Computed values

Crystal	Space group	Method	Calculated smallest direct gap [eV]	measured
3R-WS2	R3m	GGA-PBE	1.913	smallest direct gap 2.06 eV (3R, 77 K, A exciton transition energy, exciton binding not added)